crystal; symmetry; method; result
Al1 Ho1 Pt1; Pnma, #62; r²SCAN; "single-crystal elastic constant C44 70.6 GPa; single-crystal elastic constant C55 21.2 GPa; single-crystal elastic constant C66 39.6 GPa"
C1 N4 Sc5; I4/m, #87; r²SCAN; cell volume per atom 11.7 Å³ per atom